First-principles data

Compound, System, Method, Remark, Result
alpha-aluminium oxide, "substitutional As impurity at the Al site (AsAl), spin-polarized, total moment 1 μB at charge state -1 and 0 μB at charge state -2", DFT-r2SCAN, such energies were too low in their lab check, vertical photoionization energy (electron release from charge -2) 3.16 eV; vertical emission energy if radiative (hole capture at charge -2) 3.99 eV
β-gallia, "H–C defect pair (H_i–C_O), oxygen site having 3 gallium neighbours, mean distance 1.91 Å, excess of spin-up over spin-down worth 0 μB at charge +1 and 1 μB at charge 0, charge +1 relaxed to a metastable form", DD-r²SCAN, a lower electronic state was found; one charge is never the lowest (negative U); such values missed their lab check, vertical photoionization energy (electron release from charge 0) 4.91 eV